First-principles data

Q: What does r²SCAN with HSE06 band edges give for Cr on Ga's site in La3GaO6 (Cmc21)?
A: The ZPL energy for hole capture by the 0 charge state is 3.44 eV, the structural relaxation energy after a defect of charge 0 captures a hole is 1.25 eV, the average phonon energy ⟨ħω⟩ for hole trapping at a defect of charge 0 is 68 meV, the lower-bound Huang-Rhys factor for capture of a hole by the defect with charge 0 is 18.4, the ΔEb (classical, nonradiative hole capture, q = 0) is 0.95 eV and the emission peak energy for radiative hole capture in charge state 0 is 2.18 eV.

Q: What does HSE06 hybrid DFT give for BaIn2P2 (10-1) (P21/m) (outermost layer In, subsurface 2 P, from the bulk band edges)?
A: The electron affinity is 2.8 eV.